Relaxed structures from a DFT study of Sn on Se's site in Ge4Se3S (P-1)

They can include metastable forms and reference structures, such as a clean host or a free molecule. Learned potentials proposed many of the starting structures, and made any amorphous part.

A periodic cell (Ge32S8Se23Sn, charge -2), relaxed in r2SCAN+rVV10 with forces of up to 0.18 eV/Å left:
64
Lattice="-11.7588 0.0165 -0.0215 3.5389 -2.9523 -10.8487 -3.7098 -11.5476 0.0072" pbc="T T T"
Ge -11.838 -13.536 -9.6
Ge -5.865 -13.457 -9.546
Ge -9.203 -10.487 -9.502
Ge -6.938 -7.667 -9.54
Ge -1.066 -7.728 -9.474
Ge -4.509 -4.811 -9.452
Ge 1.321 -4.757 -9.422
Se -8.388 -13.815 -9.264
Sn -0.07 -10.911 -9.302
Ge -3.328 -10.609 -9.329
Se -2.582 -13.812 -9.176
Se -5.877 -10.948 -9.249
Se -3.532 -8.087 -9.179
Se -9.41 -7.96 -9.218
Se -6.997 -5.177 -9.196
Se -1.173 -5.145 -9.23
S -8.787 -10.927 -7.123
S -9.947 -5.11 -7.071
S -4.062 -5.143 -7.075
Se -7.622 -2.235 -7.095
S -3.031 -10.895 -6.958
Se -6.505 -8.056 -7.042
Se -0.658 -7.939 -6.982
Se -1.777 -2.221 -7.022
Ge -8.809 -13.325 -6.772
Ge -6.405 -10.604 -6.765
Ge -2.98 -13.312 -6.651
Ge -0.621 -10.491 -6.688
Ge -9.893 -7.513 -6.704
Ge -1.677 -4.774 -6.743
Ge -7.551 -4.741 -6.707
Ge -4.045 -7.545 -6.615
Ge -12.766 -12.631 -4.185
Ge -10.266 -9.699 -4.198
Ge -7.82 -6.921 -4.213
Ge -5.417 -4.055 -4.227
Ge -3.131 -1.184 -4.184
Ge -4.431 -9.681 -4.115
Ge -2.114 -6.876 -4.11
Ge 0.408 -3.942 -4.138
Se -10.25 -12.239 -3.892
Se -11.313 -6.46 -3.889
Se -5.358 -6.528 -3.851
S -8.969 -3.521 -3.855
Se -4.353 -12.251 -3.849
S -7.84 -9.346 -3.83
S -2.044 -9.283 -3.779
S -3.042 -3.594 -3.804
Se -10.794 -9.313 -1.695
Se -8.328 -6.436 -1.707
Se -5.991 -3.585 -1.733
Se -11.834 -3.542 -1.658
Se -3.599 -0.689 -1.682
Se -9.479 -0.606 -1.665
Se -4.896 -9.426 -1.612
Se -2.383 -6.435 -1.598
Ge -7.42 -9.692 -1.46
Ge -8.492 -3.926 -1.491
Ge -13.32 -9.616 -1.433
Ge -10.843 -6.782 -1.357
Ge -2.589 -3.923 -1.409
Ge -6.095 -1.079 -1.404
Ge -0.21 -1.001 -1.294
Ge -4.751 -6.99 -0.733

A periodic cell (Ge32S8Se23Sn), relaxed in r2SCAN+rVV10:
64
Lattice="-11.7588 0.0165 -0.0215 3.5389 -2.9523 -10.8487 -3.7098 -11.5476 0.0072" pbc="T T T"
Ge -0.267 -13.386 -10
Ge -5.835 -13.457 -9.552
Ge -6.978 -7.571 -9.584
Ge -9.209 -10.439 -9.528
Ge -4.509 -4.759 -9.481
Ge 1.356 -4.82 -9.438
Se -8.355 -13.783 -9.255
Se -5.808 -10.933 -9.251
Se -7.03 -5.065 -9.261
Se -2.635 -13.842 -9.238
Ge -3.257 -10.644 -9.231
Se -3.498 -8.117 -9.194
Se -9.449 -7.917 -9.229
Ge -1.009 -7.878 -9.247
Se -1.118 -5.314 -9.241
Sn -0.055 -10.905 -9.03
Se -7.636 -2.004 -7.322
S -8.796 -10.862 -7.148
Se -6.502 -7.975 -7.082
S -4.058 -5.159 -7.098
S -9.932 -5.076 -7.068
Se -1.736 -2.274 -7.036
S -3.057 -10.939 -6.864
Ge -8.859 -13.253 -6.793
Ge -6.427 -10.527 -6.785
Se -0.649 -7.924 -6.789
Ge -7.57 -4.553 -6.811
Ge -4.018 -7.555 -6.727
Ge -9.818 -7.494 -6.693
Ge -1.677 -4.809 -6.746
Ge 0.778 -1.848 -6.676
Ge -0.713 -10.457 -6.421
Ge -4.356 -9.799 -4.173
Ge -11.301 -4 -4.17
Ge -3.108 -1.183 -4.171
Ge -10.314 -9.708 -4.111
Ge -2.037 -6.959 -4.087
Ge -7.957 -6.898 -4.141
Ge -5.445 -3.935 -4.142
Ge -9.015 -1.128 -4.149
Se -10.221 -12.258 -3.857
Se -5.417 -6.493 -3.879
Se -4.305 -12.323 -3.813
S -7.911 -9.317 -3.843
Se -11.262 -6.535 -3.82
S -8.919 -3.561 -3.843
S -3.052 -3.592 -3.784
S -2.007 -9.37 -3.707
Se -4.966 -9.347 -1.673
Se -11.829 -3.642 -1.681
Se -3.576 -0.67 -1.678
Se -10.781 -9.367 -1.604
Se -8.328 -6.458 -1.643
Se -2.508 -6.481 -1.585
Se -5.953 -3.595 -1.647
Se -9.433 -0.692 -1.636
Ge -7.492 -9.689 -1.473
Ge -8.473 -3.922 -1.461
Ge -5.041 -6.81 -1.392
Ge -2.594 -3.935 -1.408
Ge -6.054 -1.069 -1.359
Ge -13.296 -9.721 -1.343
Ge -10.843 -6.824 -1.275
Ge -0.169 -1.117 -1.276

A periodic cell (Ge32S8Se23Sn, charge +2), relaxed in r2SCAN+rVV10 with forces of up to 0.10 eV/Å left:
64
Lattice="-11.7588 0.0165 -0.0215 3.5389 -2.9523 -10.8487 -3.7098 -11.5476 0.0072" pbc="T T T"
Ge -0.419 -13.404 -10.425
Ge -3.6 -10.439 -9.745
Ge -6.993 -7.561 -9.569
Ge -5.884 -13.42 -9.539
Ge 1.369 -4.974 -9.472
Ge -4.513 -4.72 -9.466
Se -2.606 -14.008 -9.399
Ge -1.072 -7.878 -9.301
Se -7.057 -5.02 -9.32
Se -8.377 -13.74 -9.201
Se -6.021 -10.875 -9.219
Ge -9.378 -10.496 -9.17
Se -9.494 -8.012 -9.202
Se -3.596 -7.994 -9.209
Se -1.123 -5.34 -9.216
Sn -0.285 -11.256 -8.798
S -2.581 -11.021 -7.357
Se -11.304 -13.438 -7.154
Se -6.561 -7.88 -7.051
S -9.91 -5.079 -7.094
S -4.068 -5.114 -7.078
Se -1.628 -2.217 -7.073
S -8.742 -10.829 -6.912
Ge -7.561 -4.514 -6.882
Ge 0.957 -1.878 -6.873
Se -0.617 -7.878 -6.798
Ge -8.806 -13.261 -6.688
Ge -6.368 -10.417 -6.724
Ge -9.807 -7.481 -6.673
Ge -4.063 -7.503 -6.709
Ge -1.676 -4.751 -6.726
Ge -12.437 -10.191 -5.846
Ge -4.389 -9.811 -4.208
Ge -11.254 -4.01 -4.204
Ge -8.89 -1.235 -4.207
Ge -3.094 -1.179 -4.181
Ge -7.976 -6.912 -4.109
Ge -2.061 -6.843 -4.094
Ge -5.454 -3.92 -4.143
Ge -10.232 -9.791 -4.03
Se -4.253 -12.313 -3.911
Se -5.453 -6.501 -3.872
Se -10.122 -12.31 -3.77
S -7.887 -9.34 -3.794
S -2.009 -9.34 -3.802
Se -11.293 -6.536 -3.791
S -8.86 -3.634 -3.821
S -3.044 -3.581 -3.816
Se -4.981 -9.316 -1.712
Se -11.817 -3.645 -1.723
Se -9.375 -0.736 -1.702
Se -3.507 -0.704 -1.661
Se -10.764 -9.374 -1.586
Se -8.392 -6.475 -1.577
Se -2.532 -6.475 -1.576
Se -5.915 -3.647 -1.618
Ge -13.243 -9.804 -1.387
Ge -7.5 -9.746 -1.407
Ge -5.038 -6.752 -1.388
Ge -8.451 -3.914 -1.412
Ge -2.593 -3.914 -1.44
Ge -0.112 -1.144 -1.421
Ge -10.91 -6.808 -1.266
Ge -5.979 -1.128 -1.253

A periodic cell (Ge32S8Se23Sn, charge +2, atomic moments summing to 1.2 μB), relaxed in r2SCAN+rVV10 with forces of up to 0.12 eV/Å left:
64
Lattice="-11.7588 0.0165 -0.0215 3.5389 -2.9523 -10.8487 -3.7098 -11.5476 0.0072" pbc="T T T"
Ge -0.479 -13.398 -10.576
Ge -6.995 -7.577 -9.582
Ge -5.853 -13.448 -9.537
Ge 1.339 -4.87 -9.476
Ge -4.514 -4.75 -9.451
Ge -1.081 -7.767 -9.425
Se -2.608 -13.887 -9.331
Ge -9.15 -10.571 -9.335
Ge -3.321 -10.551 -9.288
Se -7.059 -5.033 -9.282
Se -8.364 -13.77 -9.183
Se -5.845 -10.901 -9.231
Se -9.481 -8.071 -9.22
Se -3.578 -8.045 -9.2
Se -1.158 -5.241 -9.222
Sn -11.72 -11.424 -8.729
Se -6.537 -7.926 -7.069
S -9.944 -5.126 -7.114
S -4.08 -5.118 -7.067
S -8.707 -10.893 -7.016
Se -1.671 -2.244 -7.036
Se -7.551 -1.999 -7.042
S -3.065 -10.913 -6.888
Se -0.665 -7.923 -6.91
Ge -7.582 -4.633 -6.837
Ge -2.873 -13.373 -6.722
Ge -8.738 -13.311 -6.665
Ge -6.344 -10.459 -6.738
Ge -9.862 -7.542 -6.702
Ge -4.044 -7.509 -6.724
Ge -1.691 -4.781 -6.722
Ge -0.8 -10.329 -6.165
Ge -4.349 -9.801 -4.299
Ge -8.866 -1.224 -4.27
Ge -11.268 -3.972 -4.181
Ge -10.256 -9.748 -4.106
Ge -7.978 -6.888 -4.138
Ge -2.07 -6.869 -4.118
Ge -5.446 -3.916 -4.142
Ge -3.13 -1.164 -4.139
Se -5.449 -6.476 -3.86
Se -10.125 -12.274 -3.791
Se -4.295 -12.291 -3.827
S -7.894 -9.321 -3.812
S -1.994 -9.346 -3.844
Se -11.304 -6.501 -3.812
S -8.875 -3.615 -3.84
S -3.048 -3.561 -3.784
Se -5.018 -9.259 -1.728
Se -11.828 -3.588 -1.668
Se -9.36 -0.715 -1.721
Se -10.789 -9.354 -1.618
Se -8.374 -6.461 -1.628
Se -2.519 -6.456 -1.596
Se -5.945 -3.61 -1.63
Se -3.531 -0.667 -1.641
Ge -13.271 -9.769 -1.471
Ge -7.542 -9.691 -1.439
Ge -5.043 -6.685 -1.371
Ge -8.474 -3.917 -1.439
Ge -2.605 -3.91 -1.412
Ge -0.049 -1.098 -1.4
Ge -10.872 -6.807 -1.298
Ge -6.012 -1.089 -1.265

A periodic cell (Ge32S8Se23Sn, charge +4), relaxed in r2SCAN+rVV10:
64
Lattice="-11.7588 0.0165 -0.0215 3.5389 -2.9523 -10.8487 -3.7098 -11.5476 0.0072" pbc="T T T"
Ge -3.952 -10.179 -10.27
Ge -1.453 -7.375 -10.182
Ge -11.608 -13.846 -9.561
Ge -7.063 -7.515 -9.64
Ge -5.808 -13.374 -9.524
Ge -8.885 -10.661 -9.388
Ge 1.35 -4.926 -9.444
Ge -4.493 -4.763 -9.401
Se -9.463 -8.176 -9.277
Se -3.782 -7.861 -9.292
Se -2.33 -13.922 -9.231
Se -8.272 -13.794 -9.172
Se -6.175 -10.821 -9.166
Se -1.196 -5.086 -9.226
Se -7.074 -4.96 -9.192
Sn -1.077 -10.248 -8.925
Se -0.577 -8.271 -7.057
S -9.996 -5.219 -7.078
S -2.697 -10.981 -7.021
S -8.886 -10.913 -6.985
Se -6.568 -7.882 -7.005
S -4.08 -5.084 -7.007
Se -1.601 -2.184 -7.04
Se -7.585 -2.096 -7.039
Ge -9.858 -7.67 -6.79
Ge -8.764 -13.343 -6.669
Ge -4.008 -7.482 -6.654
Ge -7.656 -4.693 -6.683
Ge -1.67 -4.726 -6.69
Ge 0.953 -1.871 -6.727
Ge -6.531 -10.431 -6.518
Ge -12.612 -10.333 -5.571
Ge -7.738 -7.146 -4.618
Ge -5.329 -3.99 -4.247
Ge -10.146 -9.848 -4.126
Ge -4.448 -9.748 -4.096
Ge -2.032 -6.835 -4.108
Ge -11.293 -3.983 -4.122
Ge -8.894 -1.272 -4.081
Ge -3.062 -1.158 -4.145
Se -5.308 -6.545 -3.975
S -7.711 -9.466 -3.908
Se -10.097 -12.372 -3.79
Se -4.257 -12.272 -3.833
Se -11.261 -6.523 -3.837
S -8.896 -3.688 -3.759
S -2.995 -3.585 -3.821
S -2.048 -9.279 -3.729
Se -8.392 -6.48 -1.676
Se -10.692 -9.403 -1.645
Se -4.824 -9.367 -1.607
Se -2.501 -6.469 -1.605
Se -11.858 -3.572 -1.615
Se -5.972 -3.598 -1.63
Se -9.377 -0.716 -1.628
Se -3.486 -0.713 -1.633
Ge -7.333 -9.735 -1.485
Ge -4.986 -6.855 -1.513
Ge -10.891 -6.888 -1.361
Ge -8.534 -3.92 -1.377
Ge -2.609 -3.92 -1.437
Ge -0.136 -1.05 -1.354
Ge -13.169 -9.768 -1.324
Ge -5.984 -1.025 -1.272

A periodic cell (Ge32S8Se23Sn, charge -1, atomic moments summing to 0.6 μB), relaxed in r2SCAN+rVV10:
64
Lattice="-11.7588 0.0165 -0.0215 3.5389 -2.9523 -10.8487 -3.7098 -11.5476 0.0072" pbc="T T T"
Ge -11.914 -13.436 -9.745
Ge -9.265 -10.438 -9.558
Ge -5.867 -13.462 -9.523
Ge -6.944 -7.619 -9.542
Ge -4.508 -4.786 -9.454
Ge -0.997 -7.823 -9.369
Ge 1.318 -4.775 -9.426
Ge -3.278 -10.647 -9.276
Se -8.387 -13.807 -9.249
Se -2.612 -13.814 -9.202
Se -5.865 -10.946 -9.244
Sn -0.145 -10.824 -9.228
Se -3.488 -8.119 -9.217
Se -9.418 -7.923 -9.221
Se -1.158 -5.203 -9.223
Se -7.014 -5.121 -9.224
S -8.842 -10.887 -7.165
Se -7.653 -2.146 -7.191
S -4.051 -5.18 -7.081
S -9.947 -5.088 -7.063
Se -6.48 -8.021 -7.049
Se -1.77 -2.239 -7.008
S -3.046 -10.921 -6.904
Se -0.64 -7.938 -6.879
Ge -8.862 -13.274 -6.782
Ge -6.462 -10.577 -6.787
Ge -3.988 -7.589 -6.729
Ge -9.854 -7.492 -6.694
Ge -1.671 -4.789 -6.747
Ge -7.563 -4.657 -6.743
Ge 0.745 -1.81 -6.664
Ge -0.654 -10.496 -6.585
Ge -12.735 -12.664 -4.172
Ge -4.374 -9.756 -4.154
Ge -10.297 -9.705 -4.156
Ge -11.307 -3.987 -4.17
Ge -3.122 -1.171 -4.164
Ge -7.913 -6.903 -4.14
Ge -2.025 -6.948 -4.147
Ge -5.435 -3.963 -4.135
Se -10.229 -12.252 -3.872
Se -4.334 -12.291 -3.806
S -7.884 -9.322 -3.831
Se -11.254 -6.519 -3.843
Se -5.393 -6.495 -3.829
S -8.927 -3.556 -3.843
S -3.052 -3.577 -3.777
S -2.006 -9.345 -3.739
Se -4.932 -9.368 -1.66
Se -11.818 -3.61 -1.672
Se -5.974 -3.573 -1.653
Se -9.448 -0.67 -1.652
Se -3.589 -0.657 -1.666
Se -10.786 -9.358 -1.641
Se -2.451 -6.463 -1.637
Se -8.323 -6.447 -1.643
Ge -7.462 -9.672 -1.459
Ge -8.49 -3.917 -1.463
Ge -13.305 -9.69 -1.379
Ge -2.575 -3.934 -1.399
Ge -6.076 -1.045 -1.365
Ge -4.948 -6.854 -1.278
Ge -10.841 -6.829 -1.283
Ge -0.172 -1.082 -1.256

A periodic cell (Ge32S8Se23Sn, charge +1, atomic moments summing to 0.6 μB), relaxed in r2SCAN+rVV10:
64
Lattice="-11.7588 0.0165 -0.0215 3.5389 -2.9523 -10.8487 -3.7098 -11.5476 0.0072" pbc="T T T"
Ge -0.439 -13.316 -10.471
Ge -6.968 -7.545 -9.588
Ge -5.845 -13.454 -9.527
Ge 1.344 -4.841 -9.462
Ge -4.521 -4.722 -9.464
Ge -9.191 -10.482 -9.357
Se -2.619 -13.866 -9.304
Ge -3.301 -10.604 -9.273
Ge -1.021 -7.821 -9.35
Se -7.062 -5.018 -9.287
Se -8.363 -13.75 -9.195
Se -5.84 -10.915 -9.226
Se -3.516 -8.081 -9.197
Se -9.446 -7.983 -9.236
Se -1.141 -5.281 -9.228
Sn -0.014 -11.193 -8.901
Se -11.311 -13.454 -7.193
Se -6.509 -7.925 -7.075
S -9.934 -5.068 -7.093
S -4.069 -5.137 -7.083
S -8.716 -10.847 -7.042
Se -1.691 -2.261 -7.027
S -3.022 -10.929 -6.883
Se -0.624 -7.912 -6.857
Ge -6.351 -10.467 -6.75
Ge -7.583 -4.503 -6.844
Ge -8.823 -13.255 -6.694
Ge -9.816 -7.491 -6.7
Ge -4.023 -7.525 -6.734
Ge -1.684 -4.794 -6.733
Ge 0.836 -1.842 -6.707
Ge -12.462 -10.364 -6.281
Ge -4.311 -9.868 -4.31
Ge -11.285 -4.01 -4.181
Ge -8.953 -1.175 -4.174
Ge -3.099 -1.188 -4.157
Ge -10.283 -9.733 -4.09
Ge -7.989 -6.887 -4.127
Ge -2.062 -6.941 -4.109
Ge -5.452 -3.926 -4.137
Se -5.457 -6.49 -3.864
Se -4.273 -12.353 -3.829
Se -10.176 -12.274 -3.803
S -1.977 -9.392 -3.799
S -7.911 -9.315 -3.815
Se -11.295 -6.552 -3.813
S -8.896 -3.587 -3.835
S -3.051 -3.59 -3.787
Se -5.012 -9.299 -1.739
Se -11.815 -3.69 -1.689
Se -9.398 -0.728 -1.66
Se -3.546 -0.68 -1.654
Se -10.791 -9.367 -1.601
Se -8.38 -6.459 -1.618
Se -2.528 -6.503 -1.589
Se -5.954 -3.605 -1.632
Ge -13.291 -9.774 -1.423
Ge -7.528 -9.708 -1.444
Ge -5.053 -6.755 -1.382
Ge -2.588 -3.957 -1.416
Ge -8.48 -3.918 -1.44
Ge -10.887 -6.814 -1.286
Ge -0.133 -1.159 -1.307
Ge -6.026 -1.083 -1.298

A periodic cell (Ge32S8Se23Sn, charge +3, atomic moments summing to 0.6 μB), relaxed in r2SCAN+rVV10:
64
Lattice="-11.7588 0.0165 -0.0215 3.5389 -2.9523 -10.8487 -3.7098 -11.5476 0.0072" pbc="T T T"
Ge -3.903 -10.174 -10.278
Ge -1.368 -7.405 -10.153
Ge -6.969 -7.563 -9.607
Ge -5.867 -13.418 -9.525
Ge 1.398 -4.813 -9.476
Ge -11.678 -13.233 -9.357
Ge -8.868 -10.676 -9.384
Ge -4.507 -4.798 -9.423
Se -9.412 -8.178 -9.294
Se -3.731 -7.861 -9.31
Se -1.153 -5.056 -9.257
Se -8.344 -13.813 -9.161
Se -2.373 -13.802 -9.187
Se -6.17 -10.861 -9.181
Se -7.05 -5.061 -9.227
Sn -1.118 -10.514 -8.956
Se -0.549 -8.365 -7.184
S -9.969 -5.253 -7.134
S -8.868 -10.957 -6.977
S -2.747 -11.002 -6.982
Se -6.512 -7.948 -6.993
S -4.048 -5.117 -7.031
Se -1.642 -2.205 -7.033
Se -7.594 -2.169 -6.939
Ge -9.858 -7.71 -6.833
Ge -7.623 -4.768 -6.762
Ge -3.957 -7.517 -6.67
Ge -1.646 -4.752 -6.739
Ge 0.897 -1.874 -6.674
Ge -6.495 -10.509 -6.567
Ge -5.058 -1.835 -6.646
Ge -12.62 -10.338 -5.612
Ge -7.726 -7.138 -4.657
Ge -5.336 -3.985 -4.231
Ge -10.143 -9.84 -4.133
Ge -4.458 -9.736 -4.075
Ge -2.044 -6.822 -4.108
Ge -11.305 -3.962 -4.118
Ge -8.925 -1.248 -4.073
Ge -3.071 -1.157 -4.125
Se -5.286 -6.548 -3.992
S -7.714 -9.462 -3.896
Se -11.275 -6.515 -3.862
Se -10.127 -12.356 -3.777
Se -4.273 -12.262 -3.82
S -2.993 -3.589 -3.799
S -2.049 -9.265 -3.723
S -8.918 -3.653 -3.743
Se -10.706 -9.397 -1.658
Se -8.405 -6.462 -1.704
Se -4.853 -9.343 -1.592
Se -2.507 -6.457 -1.607
Se -11.856 -3.558 -1.617
Se -5.983 -3.59 -1.637
Se -9.389 -0.694 -1.62
Se -3.49 -0.694 -1.612
Ge -7.366 -9.715 -1.472
Ge -5.001 -6.817 -1.509
Ge -10.894 -6.872 -1.388
Ge -8.534 -3.925 -1.366
Ge -2.599 -3.908 -1.419
Ge -13.189 -9.746 -1.324
Ge -5.992 -1.036 -1.267
Ge -0.156 -1.028 -1.313

A periodic cell (Ge32S8Se23Sn, charge -2), relaxed in r2SCAN+rVV10 with forces of up to 0.22 eV/Å left:
64
Lattice="-11.7588 0.0165 -0.0215 3.5389 -2.9523 -10.8487 -3.7098 -11.5476 0.0072" pbc="T T T"
Ge -4.757 -4.579 -10.123
Ge -11.749 -13.488 -9.553
Ge -5.869 -13.443 -9.496
Ge -9.283 -10.607 -9.489
Ge -6.97 -7.641 -9.544
Ge -1.076 -7.65 -9.467
Ge -3.384 -10.55 -9.387
Ge 1.351 -4.843 -9.427
Se -8.382 -13.713 -9.261
Se -7.135 -5.133 -9.255
Se -2.484 -13.854 -9.177
Se -0.037 -10.962 -9.218
Se -5.905 -10.902 -9.199
Se -9.463 -8.053 -9.229
Se -3.555 -8.037 -9.153
Se -1.177 -5.152 -9.147
S -8.823 -10.948 -7.066
Se -7.571 -2.249 -7.06
S -2.926 -10.969 -7.015
Se -6.522 -7.965 -7.03
Se -0.609 -8.04 -6.977
S -9.912 -5.177 -7.035
S -4.072 -5.141 -7.021
Se -1.753 -2.206 -6.998
Ge -12.305 -10.587 -6.719
Ge -6.464 -10.514 -6.711
Ge -9.85 -7.578 -6.713
Ge -7.504 -4.784 -6.746
Ge -5.044 -1.833 -6.743
Ge 0.813 -1.829 -6.652
Ge -4.008 -7.463 -6.633
Ge -1.775 -4.763 -6.644
Ge -10.206 -9.733 -4.17
Ge -2.058 -6.932 -4.171
Ge -5.443 -3.95 -4.193
Ge 0.429 -4.015 -4.161
Ge -9.008 -1.186 -4.17
Ge -6.887 -12.632 -4.135
Ge -4.339 -9.746 -4.102
Ge -7.925 -6.905 -4.148
Se -10.189 -12.283 -3.928
S -8.931 -3.612 -3.873
Se -4.379 -12.28 -3.77
S -7.82 -9.327 -3.819
Se -11.288 -6.524 -3.848
Se -5.416 -6.491 -3.814
S -3.098 -3.499 -3.793
S -1.965 -9.309 -3.742
Se -10.68 -9.349 -1.669
Se -2.514 -6.41 -1.661
Se -11.898 -3.642 -1.681
Se -6.029 -3.528 -1.672
Se -4.869 -9.351 -1.622
Se -8.329 -6.439 -1.646
Sn -9.462 -0.683 -1.55
Se -3.634 -0.627 -1.642
Ge -8.526 -3.854 -1.512
Ge -7.417 -9.661 -1.426
Ge -13.218 -9.578 -1.379
Ge -2.631 -3.909 -1.424
Ge -6.155 -1.007 -1.437
Ge -10.797 -6.855 -1.342
Ge -4.979 -6.821 -1.308
Ge -0.305 -1.149 -1.256

A periodic cell (Ge32S8Se23Sn), relaxed in r2SCAN+rVV10:
64
Lattice="-11.7588 0.0165 -0.0215 3.5389 -2.9523 -10.8487 -3.7098 -11.5476 0.0072" pbc="T T T"
Ge -11.793 -13.408 -9.668
Ge -5.813 -13.468 -9.475
Ge -9.32 -10.556 -9.493
Ge -6.974 -7.699 -9.523
Ge -1.108 -7.668 -9.49
Ge 1.326 -4.808 -9.456
Ge -3.438 -10.579 -9.412
Ge -4.48 -4.869 -9.376
Se -8.336 -13.86 -9.276
Se -2.52 -13.807 -9.249
Se -5.94 -10.941 -9.197
Se -0.084 -10.911 -9.229
Se -9.478 -8.012 -9.218
Se -3.601 -8.047 -9.199
Se -7.026 -5.175 -9.217
Se -1.214 -5.137 -9.197
Se -7.588 -2.231 -7.151
S -8.865 -10.943 -7.106
S -9.986 -5.117 -7.059
S -2.974 -10.958 -7.038
Se -6.549 -8.01 -7.019
Se -0.672 -8.016 -6.987
S -4.083 -5.165 -7.014
Se -1.718 -2.225 -6.967
Ge -8.789 -13.362 -6.798
Ge -2.887 -13.371 -6.741
Ge -12.355 -10.558 -6.75
Ge -6.493 -10.555 -6.709
Ge -4.034 -7.596 -6.69
Ge -9.917 -7.533 -6.709
Ge -1.681 -4.779 -6.709
Ge -7.594 -4.747 -6.727
Ge -8.856 -1.258 -4.489
Ge -10.209 -9.66 -4.17
Ge 0.413 -4.005 -4.205
Se -10.093 -12.263 -4.053
Ge -2.078 -6.959 -4.106
Ge -7.934 -6.858 -4.123
Ge -5.429 -3.913 -4.137
Ge -4.326 -9.765 -4.035
S -8.897 -3.638 -4.007
Ge -3.082 -1.083 -4.009
Se -11.31 -6.516 -3.867
S -7.844 -9.281 -3.792
Se -5.423 -6.455 -3.817
S -1.971 -9.352 -3.667
S -3.069 -3.499 -3.742
Se -4.261 -12.272 -3.607
Sn -9.427 -0.678 -1.866
Se -10.663 -9.318 -1.659
Se -11.837 -3.694 -1.684
Se -6.04 -3.495 -1.667
Se -4.919 -9.321 -1.591
Se -2.51 -6.442 -1.622
Se -8.375 -6.311 -1.626
Ge -8.554 -3.731 -1.648
Ge -6.266 -0.992 -1.588
Se -3.726 -0.608 -1.556
Ge -7.469 -9.615 -1.396
Ge -2.584 -3.944 -1.375
Ge -13.157 -9.607 -1.288
Ge -10.832 -6.798 -1.347
Ge -5.005 -6.796 -1.304
Ge -0.16 -1.25 -1.053

A periodic cell (Ge32S8Se23Sn, atomic moments summing to 1.2 μB), relaxed in r2SCAN+rVV10:
64
Lattice="-11.7588 0.0165 -0.0215 3.5389 -2.9523 -10.8487 -3.7098 -11.5476 0.0072" pbc="T T T"
Ge -11.751 -13.416 -9.563
Ge -5.855 -13.442 -9.521
Ge -9.317 -10.563 -9.464
Ge -6.964 -7.671 -9.549
Ge -1.078 -7.676 -9.509
Ge 1.363 -4.782 -9.485
Ge -3.436 -10.575 -9.432
Ge -4.501 -4.803 -9.434
Se -8.355 -13.815 -9.211
Se -2.491 -13.803 -9.219
Se -5.95 -10.915 -9.219
Se -0.076 -10.913 -9.192
Se -9.465 -8.021 -9.231
Se -3.578 -8.043 -9.224
Se -7.023 -5.141 -9.23
Se -1.158 -5.143 -9.232
S -8.863 -10.923 -7.066
S -9.945 -5.135 -7.116
Se -7.6 -2.221 -7.064
S -2.985 -10.939 -7.046
Se -6.529 -7.991 -7.04
Se -0.656 -8.003 -6.998
S -4.054 -5.156 -7.047
Se -1.733 -2.221 -7.012
Ge -2.915 -13.35 -6.711
Ge -8.796 -13.337 -6.718
Ge -12.364 -10.539 -6.717
Ge -6.483 -10.534 -6.725
Ge -4.009 -7.574 -6.721
Ge -9.891 -7.542 -6.73
Ge -7.568 -4.756 -6.741
Ge -1.671 -4.766 -6.733
Ge -9.006 -1.206 -4.282
Ge -10.229 -9.698 -4.156
Ge 0.37 -3.986 -4.162
Ge -4.31 -9.757 -4.109
Ge -2.055 -6.968 -4.134
Ge -7.935 -6.898 -4.131
Ge -5.476 -3.937 -4.138
Ge -3.148 -1.139 -4.134
Se -10.194 -12.251 -3.909
Se -11.301 -6.491 -3.856
S -8.98 -3.597 -3.92
Se -4.324 -12.3 -3.781
S -7.847 -9.321 -3.806
Se -5.425 -6.476 -3.83
S -3.107 -3.553 -3.79
S -1.943 -9.362 -3.707
Se -11.929 -3.638 -1.661
Se -4.876 -9.364 -1.64
Se -10.698 -9.291 -1.642
Se -2.505 -6.454 -1.638
Se -8.352 -6.383 -1.646
Se -6.053 -3.523 -1.649
Sn -9.296 -0.705 -1.564
Se -3.594 -0.652 -1.647
Ge -8.568 -3.784 -1.542
Ge -7.405 -9.668 -1.428
Ge -2.681 -3.955 -1.414
Ge -6.135 -1.011 -1.406
Ge -13.185 -9.59 -1.329
Ge -10.814 -6.791 -1.341
Ge -4.992 -6.84 -1.326
Ge -0.187 -1.189 -1.326
